When HgMn3SeTe3 (space group P3m1, trigonal) is calculated with GGA-PBEsol (remark: not the ground state), the wavenumber of the lowest-lying optical phonon at the Brillouin zone centre (negative if imaginary) is 20.32 cm⁻¹.
We ran GGA-PBEsol on ScPtP (space group P-6m2, hexagonal) and found that its wavenumber of the lowest-lying optical phonon at the Brillouin zone centre (negative if imaginary) is 76.12 cm⁻¹.
We ran MACE-MPA-0+D3(BJ) (machine-learned potential) on CdHgZn5Te7 (space group R3m, rhombohedral) and found that its wavenumber of the lowest-lying optical phonon at the Brillouin zone centre (negative if imaginary) is 16.15 cm⁻¹.
We ran DFT-LDA on A15 Cr3Ge and found that its wavenumber of the lowest-lying optical phonon at the Brillouin zone centre (negative if imaginary) is 164.6 cm⁻¹.
When In2O3 (space group C2/m, monoclinic) (-3% strain applied along the [100] axis) is calculated with r²SCAN, the wavenumber of the lowest-lying optical phonon at the Brillouin zone centre (negative if imaginary) is 61.23 cm⁻¹.
We ran GGA-PBEsol on ordered CdBeS1.5Se0.5 (space group Amm2, orthorhombic) and found that its wavenumber of the lowest-lying optical phonon at the Brillouin zone centre (negative if imaginary) is 46.61 cm⁻¹, its mean electronic dielectric constant ε∞ is 6.260 and its n_avg (long-wavelength limit, mean over directions) is 2.502.
We ran GGA-PBEsol on LuAl2Si2 (space group P-3m1, trigonal) and found that its wavenumber of the lowest-lying optical phonon at the Brillouin zone centre (negative if imaginary) is 157.0 cm⁻¹.
We ran PBEsol+D3(BJ) on ordered Rb0.5Na0.5HCl2 (space group I422, tetragonal) and found that its wavenumber of the lowest-lying optical phonon at the Brillouin zone centre (negative if imaginary) is -38.05 cm⁻¹.
When Sr2Fe2OS2Cl2 (space group I4/mmm, tetragonal) (-1% strain applied along the [001] axis) is calculated with GGA-PBEsol, the wavenumber of the lowest-lying optical phonon at the Brillouin zone centre (negative if imaginary) is -48.70 cm⁻¹.
When Zn2STe (space group P3m1) (-1.2% biaxial strain in the (11-20) plane) is calculated with GGA-PBEsol, the wavenumber of the lowest-lying optical phonon at the Brillouin zone centre (negative if imaginary) is 27.76 cm⁻¹.
When Ba4PbO5 (space group I4, tetragonal) is calculated with SevenNet-l3i5 (machine-learned potential), the wavenumber of the lowest-lying optical phonon at the Brillouin zone centre (negative if imaginary) is -85.84 cm⁻¹.
We ran PET-OMat-S+D3(BJ) (machine-learned potential) on Al3PAs2 (space group I-4m2) (+1.6% biaxial strain in the (110) plane) and found that its wavenumber of the lowest-lying optical phonon at the Brillouin zone centre (negative if imaginary) is 87.55 cm⁻¹, its mean κ_lat (T = 300 K) is 46.01 W/m·K, its phonon thermal conductivity κph in the plane normal to c at 300 K is 50.71 W/m·K and its directionally averaged lattice thermal conductivity at 300 K without isotope scattering is 46.01 W/m·K.
When Sb2Se2Te (space group R3m) is calculated with rVV10, the wavenumber of the lowest-lying optical phonon at the Brillouin zone centre (negative if imaginary) is 44.09 cm⁻¹.
When Ti2ZnN MAX phase ((0001) in-plane biaxial strain of +2%) is calculated with GGA-PBEsol, the wavenumber of the lowest-lying optical phonon at the Brillouin zone centre (negative if imaginary) is 83.67 cm⁻¹.
When Zn2Cd2SeS3 (space group P1) is calculated with r²SCAN, the wavenumber of the lowest-lying optical phonon at the Brillouin zone centre (negative if imaginary) is 47.76 cm⁻¹, the mean electronic dielectric constant ε∞ is 6.197 and the n_avg (long-wavelength limit, mean over directions) is 2.489.
We ran r²SCAN on V2Fe (space group P-3m1) (at 2.5 GPa) and found that its wavenumber of the lowest-lying optical phonon at the Brillouin zone centre (negative if imaginary) is 253.2 cm⁻¹.
When LiAuH2 (space group R-3m, rhombohedral) is calculated with HSE, the wavenumber of the lowest-lying optical phonon at the Brillouin zone centre (negative if imaginary) is 217.7 cm⁻¹.
When Fe4Ir (space group I4/m, tetragonal) (+2% strain applied along the [110] axis) is calculated with GGA-PBEsol, the wavenumber of the lowest-lying optical phonon at the Brillouin zone centre (negative if imaginary) is 163.9 cm⁻¹.
We ran SevenNet-l3i5 (machine-learned potential) on LaBrClI (space group Pm) (+2.25% shear strain between [100] and [010]) and found that its wavenumber of the lowest-lying optical phonon at the Brillouin zone centre (negative if imaginary) is 49.63 cm⁻¹.
We ran GGA-PBEsol on LiZrIrSn (space group F-43m, cubic) and found that its wavenumber of the lowest-lying optical phonon at the Brillouin zone centre (negative if imaginary) is 155.8 cm⁻¹, its mean κ_lat (T = 300 K) is 12.44 W/m·K, its directionally averaged lattice thermal conductivity at 300 K without isotope scattering is 13.12 W/m·K, its mean electronic dielectric constant ε∞ is 16.87, its n_avg (long-wavelength limit, mean over directions) is 4.108 and its Δn (ne − no) is 0.000.
We ran r²SCAN on ScTiV2P2 (space group I4mm, tetragonal) (constrained to the ScZrV2P2 lattice) and found that its wavenumber of the lowest-lying optical phonon at the Brillouin zone centre (negative if imaginary) is 177.5 cm⁻¹.
We ran GGA-PBEsol on ordered Zn0.2Cd0.8S0.2Se0.8 (space group Imm2, orthorhombic) (shear strain of +4.5% between the [100] and [010] directions) and found that its wavenumber of the lowest-lying optical phonon at the Brillouin zone centre (negative if imaginary) is 33.56 cm⁻¹.
When PbHg2MgTe4 (space group I-4, tetragonal) is calculated with DFT-LDA, the wavenumber of the lowest-lying optical phonon at the Brillouin zone centre (negative if imaginary) is 22.72 cm⁻¹.
When WNbCSn (space group P-3m1) is calculated with PET-MAD-S 1.6 (machine-learned potential), the wavenumber of the lowest-lying optical phonon at the Brillouin zone centre (negative if imaginary) is 55.97 cm⁻¹.